Calculated properties

formula	space group	method	volume [Å³ per atom]
MnZnSnCuSe<sub>4</sub>	C2	SevenNet-0 (machine-learned potential)	25.6
Zr<sub>3</sub>ScSb<sub>2</sub>P<sub>2</sub>	Cm	PET-OMAD-S (machine-learned potential)	20.7
ZrHfS<sub>2</sub>Te<sub>2</sub>	C2/m	r2SCAN+D3(BJ)	27.5
Zn<sub>3</sub>BeSeTe<sub>3</sub>	Cm	GGA-PBEsol	25.0
Pt<sub>3</sub>ZnMgSi	R3m	GGA-PBEsol	15.5
Ag2CoIrTe4	P2/m	MACE-MPA-0 (machine-learned potential)	26.4
GaZn<sub>11</sub>Mn	Cm	MACE-MPA-0 (machine-learned potential)	15.8
Zr4Ag	I4/m	GGA-PBEsol	20.8
SnSbO2Cl	Cmcm	MACE-MPA-0 (machine-learned potential)	18.5
GaB<sub>7</sub>In<sub>4</sub>P<sub>8</sub>As<sub>4</sub>	Fmm2	r²SCAN	17.1
MgCdZn2Si2O8	Pm	GGA-PBEsol	9.5
Cu<sub>2</sub>SiTe<sub>3</sub>	Imm2	r²SCAN	26.0
Zn<sub>2</sub>Mg<sub>2</sub>Se<sub>3</sub>Te	Cm	r²SCAN	26.0
CaRhZn2	Cmcm	r²SCAN	18.7
AlGaSn2Te2	P2/m	rVV10	33.8
Hf3ZrTi2Ge3	Amm2	r²SCAN	18.4